First-principles data

- Ge$_{13}$Se$_{32}$Te$_{55}$ glass: r2SCAN+rVV10 (remark: a learned potential made the glass) harmonic specific heat at 500 K 0.235 J/(g K), harmonic specific heat at 600 K 0.236 J/(g K)